## ScAgSn in P$\bar{6}$m2, no. 187
DFT (r2SCAN) results
ΔE$_f$: -0.44 eV/atom

## TiWSSe3 in P3m1
SCAN results
mean density of states in a window of roughly ±0.2 eV centred on E$_F$: 0.318 states/eV per atom